First-principles data

Crystal & Space group & Method & Remark & ΔE_mix vs. Amm2 In₄P₃As and Amm2 Al₄P₃As [meV per atom] \\
\hline
Al₂In₂P₃As & Amm2 & GGA-PBEsol & - & 10.22 \\
Al₃InP₃As & Amm2 & PBE+D3 & doubtful: it includes the strain energy of another functional's geometry & 24.46 \\